First-principles data

Within PBEsol on r2SCAN+rVV10 geometries, a free-standing (101) slab of tetragonal (P42/nmc) Hf₀.₅Zr₀.₅O₂ with 6 cation layers (indexed on a 3.6 × 3.6 × 5.2 Å cell, Hf and Zr in alternate planes, bare, doped with 1 Ce for Hf per 45 Å² cell, dopants in the middle layers) (remark: not checked against measurements) is found to have a solution energy (taking up fluorite CeO2 and giving off monoclinic HfO2) of 0.228 eV per Ce and a magnitude of the change on doping in the vacuum-level step of 0.00 eV.